Calculated properties

When In(OH)3 (#9) (window: 2500 4000) is calculated with r2SCAN+rVV10, the frequency of the strongest IR mode between 2500 and 4000 cm⁻¹ is 3412 1/cm, the integrated molar absorption coefficient of the strongest IR line from 2500 to 4000 cm⁻¹ is 1131 km/mol per formula unit, the total IR intensity per unit volume between 2500 and 4000 cm⁻¹ is 57.45 km/mol per Å³, the intensity of the strongest IR band in the 2500–4000 cm⁻¹ region relative to the total IR intensity at all frequencies is 21 % and the frequency of the highest optical mode at q = 0 neglecting LO–TO splitting is 3641 1/cm.